hexagonal Sc6AlSn2 (space group P-62m) by DFT-r2SCAN -> N(E_F) including spin-orbit coupling 0.51 per eV per atom
Ra2AlH7 (space group C2/c) by DFT-r2SCAN -> ⟨V_Bader⟩(Ra) 31.1 Å³, ⟨V_Bader⟩(Al) 4.5 Å³, ⟨V_Bader⟩(H) 12.4 Å³
tetragonal SnGeSe4 (space group P-42c) by r²SCAN+rVV10 -> ⟨V_Bader⟩(Sn) 21.1 Å³, ⟨V_Bader⟩(Ge) 15.6 Å³, ⟨V_Bader⟩(Se) 33.6 Å³
monoclinic Y4Bi2AsP (space group P2/m) by r²SCAN+rVV10 -> R at λ = 450 nm 38 %, R at λ = 550 nm 33 %, R at λ = 633 nm 34 %, R at λ = 650 nm 35 %
trigonal BaSrZn2Sn2 (space group P-3m1) by DFT-r2SCAN -> G 31.3 GPa, modulus of elasticity in tension 75.0 GPa, Poisson's ratio ν 0.20, ρ 5.49 g/cm3, inverse volume compressibility 39.6 GPa, universal elastic anisotropy index 0.49
tetragonal SrMg9Pd2 (space group I41/amd) by DFT-r2SCAN -> heat of formation -0.3 eV per atom
monoclinic AgAsBr4 (space group C2/c) by r²SCAN+rVV10 -> average volume per atom 28 Å^3/atom
monoclinic La3SbO3 (space group C2/m) by DFT-HSE06 -> computed lowest direct bandgap 1.42 eV, computed fundamental gap including spin–orbit effects 1.26 eV, computed SOC-corrected minimum direct gap 1.41 eV
orthorhombic FrTaB2O6 (space group Pmn21) by r²SCAN shifted to the HSE06 gap -> long-wavelength limit of the optical refractive index n_∞ 1.78, clamped-ion dielectric permittivity ε(∞) 3.18, n at 589 nm 1.81, double refraction at long wavelengths 0.026, Δn at 589 nm 0.034, Abbe coefficient 39
hexagonal SrAgSb (space group P-62m) by r²SCAN+rVV10 -> d_NN(Ag–Sb) 2.98 Å, d_NN(Sr–Sb) 3.26 Å
monoclinic NiFeCl6 (space group C2/m) by r²SCAN+U+rVV10 -> heat of formation -0.8 eV per atom
Ca3Mg2Cu4 (space group C2/m) by DFT-r2SCAN -> interband ε_2 at 0.5 eV 104, interband ε_2 at 0.75 eV 48, interband ε_2 at 1 eV 24, interband ε_2 at 1.25 eV 15, interband ε_2 at 1.5 eV 11, interband ε_2 at 2 eV 6.9